At the r²SCAN+rVV10 level, the band of the rock of CH3 bonded to Si (the 3rd highest in wavenumber of 3 such; 4 modes per cell) on amorphous SiO2 with 2.1 OSiMe3 and 2.1 OH per nm² (1.5 nm² cell) (remark: such values missed their lab check in r2SCAN+rVV10; one small patch, and a learned potential made the glass) shows a harmonic wavenumber of the band's lowest mode of 664 cm-1 and a harmonic wavenumber of the band's highest mode of 698 cm-1.